Calculated properties

Task: estimate the DFT-r2SCAN result for Ge substituting for Sb (site 1 of 2) in In4P3Sb (P1) (1 in 4).
Answer: unit cell dimension a 4.208 Å, b-axis lattice constant 7.428 Å, lattice constant c 14.70 Å, mean dopant–neighbour distance over the 4 closest atoms 2.592 Å and volume change per atom -1.551 %

Q: What does DFT-HSE06 give for a neutral native barium interstitial (Ba_i) in Ba4As (I4/m, no. 87) (25-atom cell, Ba-rich) (remark: doubtful: it includes the strain energy of another functional's geometry)?
A: The formation energy E_f is 2.19 eV.